orthorhombic Mn₄Fe₃Ni [Fmm2, no. 42] by MEAM (force field) -> GH 43.90 GPa, E_VRH 120.1 GPa, frequency of the highest optical mode at Γ in the computed cell 247.1 cm^-1, mixing enthalpy with respect to Pmmn MnFe and Pmmn MnNi -13.71 meV/atom, Poisson's ratio from the Hill-averaged bulk and shear moduli 0.368, longitudinal wave speed cL in a polycrystal 5.221 km/s